When Tl<sub>4</sub>MnCl<sub>6</sub> in No. 128 is calculated with r²SCAN+U+rVV10, the average QTAIM charge of Tl is 0.73 e, the average QTAIM charge of Mn is 1.44 e and the average QTAIM charge of Cl is -0.73 e.

We ran r2SCAN on La<sub>2</sub>IrGe<sub>3</sub> in No. 69 and found that its average QTAIM charge of La is 1.58 e, its average QTAIM charge of Ir is -1.38 e and its average QTAIM charge of Ge is -0.59 e.

We ran r2SCAN on MgSeO4 in Cmcm and found that its average QTAIM charge of Mg is 1.79 e, its average QTAIM charge of Se is 3.04 e and its average QTAIM charge of O is -1.21 e.

We ran r2SCAN on Sc<sub>3</sub>AuGe<sub>3</sub> in No. 12 and found that its average QTAIM charge of Sc is 1.52 e, its average QTAIM charge of Au is -1.26 e and its average QTAIM charge of Ge is -1.10 e.